Computed values

| formula | space group | case | method | remark | result |
|---|---|---|---|---|---|
| InGaZnO₄ | P2/m | complex of Sn at the In position and a missing Zn atom, with its cations ordered, in its lowest form at each charge | HSE06 hybrid DFT | not checked against measurements | lowest eigenvalue of the elastic dipole tensor in charge state -1, with the Fermi level at the VBM (positive for lattice expansion) -4.7 eV; elastic dipole P_mid (intermediate eigenvalue, positive for outward expansion of the crystal), charge -1, EF = VBM -1.3 eV; largest eigenvalue of the defect force-dipole tensor at charge -1, with the Fermi level at the valence band edge (positive when the defect expands the lattice) -0.8 eV |
| 3C-SiC | - | Rh at the Si position, in its lowest form at each charge | HSE06 hybrid DFT | not checked against measurements | lowest principal elastic dipole moment at charge 0 (positive sign: defect expands the lattice) 5.2 eV; second-largest principal component of the elastic dipole tensor for charge state 0 (positive if the defect expands the lattice) 5.2 eV; largest principal value of the elastic dipole tensor in charge state 0 (positive for lattice expansion) 10.9 eV |
| rutile GeO₂ | - | complex of N at the O position and a missing O atom, in its lowest form at each charge | r2SCAN meta-GGA | not checked against measurements | lowest eigenvalue of the elastic dipole tensor in charge state +1, with the Fermi level at the VBM (positive for lattice expansion) 0.5 eV; elastic dipole P_mid (intermediate eigenvalue, positive for outward expansion of the crystal), charge +1, EF = VBM 6.8 eV; largest eigenvalue of the defect force-dipole tensor at charge +1, with the Fermi level at the valence band edge (positive when the defect expands the lattice) 9.9 eV |
| Ta | Im-3m | Al on Ta's site next to a vacancy of Ta, in the lowest form on its migration path | DFT (PBEsol) | a rival form or path lies close; this method missed its lab check | algebraically smallest eigenvalue of Pij, the elastic dipole tensor (positive if the crystal expands) -14.0 eV; middle principal value of the elastic dipole tensor Pij (positive = expands the crystal) -14.0 eV; largest principal value of the elastic dipole tensor (positive for lattice expansion) -12.0 eV |
| diamond cubic Si | - | complex of a substitutional Al impurity and a substitutional Ga impurity, in its lowest form at each charge | DD-r²SCAN | the pair may not be bound | lowest eigenvalue of the elastic dipole tensor in charge state -2, with the Fermi level at the VBM (positive for lattice expansion) 4.7 eV; elastic dipole P_mid (intermediate eigenvalue, positive for outward expansion of the crystal), charge -2, EF = VBM 5.0 eV; largest eigenvalue of the defect force-dipole tensor at charge -2, with the Fermi level at the valence band edge (positive when the defect expands the lattice) 5.0 eV |
| monoclinic Ga₂O₃ | - | Si at the Ga position, in its lowest form at each charge | HSE06 hybrid DFT | not checked against measurements | lowest eigenvalue of the elastic dipole tensor in charge state +1, with the Fermi level at the VBM (positive for lattice expansion) -6.8 eV; elastic dipole P_mid (intermediate eigenvalue, positive for outward expansion of the crystal), charge +1, EF = VBM -5.6 eV; largest eigenvalue of the defect force-dipole tensor at charge +1, with the Fermi level at the valence band edge (positive when the defect expands the lattice) -3.6 eV |
| wurtzite AlN | P63mc | interstitial He, in the lowest form on its migration path | DFT (PBEsol) | not checked against measurements | lowest principal elastic dipole moment at charge 0 (positive sign: defect expands the lattice) 3.2 eV; second-largest principal component of the elastic dipole tensor for charge state 0 (positive if the defect expands the lattice) 4.2 eV; largest principal value of the elastic dipole tensor in charge state 0 (positive for lattice expansion) 4.2 eV |
| hexagonal GaN | - | complex of F at the N position and a missing N atom, in the lowest form on its migration path | r2SCAN meta-GGA | the pair may not be bound; a rival form or path lies close; not checked against measurements | lowest eigenvalue of the elastic dipole tensor in charge state +3, with the Fermi level at the VBM (positive for lattice expansion) 5.6 eV; elastic dipole P_mid (intermediate eigenvalue, positive for outward expansion of the crystal), charge +3, EF = VBM 9.5 eV; largest eigenvalue of the defect force-dipole tensor at charge +3, with the Fermi level at the valence band edge (positive when the defect expands the lattice) 12.5 eV |
| monoclinic HfO₂ | - | interstitial Ti atom, in the lowest form on its migration path | DFT (PBEsol) | a rival form or path lies close; not checked against measurements | lowest eigenvalue of the elastic dipole tensor in charge state +4, with the Fermi level at the VBM (positive for lattice expansion) 2.5 eV; elastic dipole P_mid (intermediate eigenvalue, positive for outward expansion of the crystal), charge +4, EF = VBM 13.7 eV; largest eigenvalue of the defect force-dipole tensor at charge +4, with the Fermi level at the valence band edge (positive when the defect expands the lattice) 27.4 eV |
| HfSiO4 | I41/amd | Si on Hf's site, in its lowest form at each charge | r2SCAN meta-GGA | not checked against measurements | lowest eigenvalue of the elastic dipole tensor in charge state -2, with the Fermi level at the VBM (positive for lattice expansion) 11.9 eV; elastic dipole P_mid (intermediate eigenvalue, positive for outward expansion of the crystal), charge -2, EF = VBM 16.5 eV; largest eigenvalue of the defect force-dipole tensor at charge -2, with the Fermi level at the valence band edge (positive when the defect expands the lattice) 19.1 eV |
| hcp Ru | P6₃/mmc | complex of a substitutional Cr impurity and a Ru vacancy, in the lowest form on its migration path | DFT (PBEsol) | a rival form or path lies close; this method missed its lab check | algebraically smallest eigenvalue of Pij, the elastic dipole tensor (positive if the crystal expands) -13.2 eV; middle principal value of the elastic dipole tensor Pij (positive = expands the crystal) -12.6 eV; largest principal value of the elastic dipole tensor (positive for lattice expansion) -12.6 eV |
| alpha-Ge | - | interstitial Hf atom, in the lowest form on its migration path | DFT (PBEsol) | the same calculation in r2SCAN missed its lab check | lowest eigenvalue of the elastic dipole tensor in charge state +2, with the Fermi level at the VBM (positive for lattice expansion) 9.6 eV; elastic dipole P_mid (intermediate eigenvalue, positive for outward expansion of the crystal), charge +2, EF = VBM 9.6 eV; largest eigenvalue of the defect force-dipole tensor at charge +2, with the Fermi level at the valence band edge (positive when the defect expands the lattice) 13.8 eV |
| wurtzite BeO | P6₃mc | complex of a missing Be atom and a missing O atom, in its lowest form at each charge | HSE06 hybrid DFT | not checked against measurements | lowest eigenvalue of the elastic dipole tensor in charge state -1, with the Fermi level at the VBM (positive for lattice expansion) -0.2 eV; elastic dipole P_mid (intermediate eigenvalue, positive for outward expansion of the crystal), charge -1, EF = VBM 6.1 eV; largest eigenvalue of the defect force-dipole tensor at charge -1, with the Fermi level at the valence band edge (positive when the defect expands the lattice) 6.4 eV |
| zincblende GaAs | - | interstitial H atom, in the lowest form on its migration path | DFT (PBEsol) | the same calculation in r2SCAN missed its lab check | lowest eigenvalue of the elastic dipole tensor in charge state -1, with the Fermi level at the VBM (positive for lattice expansion) -0.3 eV; elastic dipole P_mid (intermediate eigenvalue, positive for outward expansion of the crystal), charge -1, EF = VBM 1.2 eV; largest eigenvalue of the defect force-dipole tensor at charge -1, with the Fermi level at the valence band edge (positive when the defect expands the lattice) 1.2 eV |
| bixbyite Y₂O₃ | - | complex of N at the O position and a missing O atom, in its lowest form at each charge | DD-r²SCAN | not checked against measurements | lowest eigenvalue of the elastic dipole tensor in charge state -1, with the Fermi level at the VBM (positive for lattice expansion) 3.6 eV; elastic dipole P_mid (intermediate eigenvalue, positive for outward expansion of the crystal), charge -1, EF = VBM 4.7 eV; largest eigenvalue of the defect force-dipole tensor at charge -1, with the Fermi level at the valence band edge (positive when the defect expands the lattice) 7.2 eV |
| cuprite (Cu₂O) | - | interstitial H atom, in its lowest form at each charge | HSEsol | the supercell may bias an open shell's anisotropy; not checked against measurements | lowest principal elastic dipole moment at charge 0 (positive sign: defect expands the lattice) 1.1 eV; second-largest principal component of the elastic dipole tensor for charge state 0 (positive if the defect expands the lattice) 1.1 eV; largest principal value of the elastic dipole tensor in charge state 0 (positive for lattice expansion) 2.9 eV |
| beta-Si₃N₄ | - | complex of B at the Si position and an interstitial O atom, in its lowest form at each charge | DD-r²SCAN | not checked against measurements | lowest eigenvalue of the elastic dipole tensor in charge state -1, with the Fermi level at the VBM (positive for lattice expansion) -13.1 eV; elastic dipole P_mid (intermediate eigenvalue, positive for outward expansion of the crystal), charge -1, EF = VBM -6.5 eV; largest eigenvalue of the defect force-dipole tensor at charge -1, with the Fermi level at the valence band edge (positive when the defect expands the lattice) -4.2 eV |
| alpha-Al₂O₃ | - | Cr at the Al position, in its lowest form at each charge | DD-r²SCAN | the supercell may bias an open shell's anisotropy; not checked against measurements | lowest principal elastic dipole moment at charge 0 (positive sign: defect expands the lattice) 5.3 eV; second-largest principal component of the elastic dipole tensor for charge state 0 (positive if the defect expands the lattice) 5.9 eV; largest principal value of the elastic dipole tensor in charge state 0 (positive for lattice expansion) 5.9 eV |
| monoclinic ZrO₂ | - | complex of N at the O position and a missing O atom, in the lowest form on its migration path | DFT (PBEsol) | a rival form or path lies close; not checked against measurements | lowest eigenvalue of the elastic dipole tensor in charge state +1, with the Fermi level at the VBM (positive for lattice expansion) -2.9 eV; elastic dipole P_mid (intermediate eigenvalue, positive for outward expansion of the crystal), charge +1, EF = VBM 2.0 eV; largest eigenvalue of the defect force-dipole tensor at charge +1, with the Fermi level at the valence band edge (positive when the defect expands the lattice) 3.1 eV |
| quartz (SiO₂) | P3₂21 | complex of P at the Si position and an O self-interstitial, in its lowest form at each charge | DD-r²SCAN | not checked against measurements | lowest eigenvalue of the elastic dipole tensor in charge state -1, with the Fermi level at the VBM (positive for lattice expansion) -3.5 eV; elastic dipole P_mid (intermediate eigenvalue, positive for outward expansion of the crystal), charge -1, EF = VBM 6.5 eV; largest eigenvalue of the defect force-dipole tensor at charge -1, with the Fermi level at the valence band edge (positive when the defect expands the lattice) 7.6 eV |
| zincblende BAs | - | interstitial O atom, in the lowest form on its migration path | HSE06 hybrid DFT | not checked against measurements | lowest principal elastic dipole moment at charge 0 (positive sign: defect expands the lattice) 2.8 eV; second-largest principal component of the elastic dipole tensor for charge state 0 (positive if the defect expands the lattice) 3.8 eV; largest principal value of the elastic dipole tensor in charge state 0 (positive for lattice expansion) 26.8 eV |
| cubic AlAs | - | complex of a missing As atom and an interstitial H atom, in its lowest form at each charge | HSE06 hybrid DFT | not checked against measurements | lowest eigenvalue of the elastic dipole tensor in charge state +2, with the Fermi level at the VBM (positive for lattice expansion) 2.9 eV; elastic dipole P_mid (intermediate eigenvalue, positive for outward expansion of the crystal), charge +2, EF = VBM 4.4 eV; largest eigenvalue of the defect force-dipole tensor at charge +2, with the Fermi level at the valence band edge (positive when the defect expands the lattice) 4.4 eV |
| cubic GaP | - | Mn at the Ga position, in its lowest form at each charge | DD-r²SCAN | not checked against measurements | lowest principal elastic dipole moment at charge 0 (positive sign: defect expands the lattice) -2.2 eV; second-largest principal component of the elastic dipole tensor for charge state 0 (positive if the defect expands the lattice) 3.2 eV; largest principal value of the elastic dipole tensor in charge state 0 (positive for lattice expansion) 3.2 eV |
| cubic Sc2O3 | Ia-3 | F on O's site next to interstitial H, in its lowest form at each charge | HSE06 hybrid DFT | not checked against measurements | lowest principal elastic dipole moment at charge 0 (positive sign: defect expands the lattice) 3.6 eV; second-largest principal component of the elastic dipole tensor for charge state 0 (positive if the defect expands the lattice) 4.8 eV; largest principal value of the elastic dipole tensor in charge state 0 (positive for lattice expansion) 6.5 eV |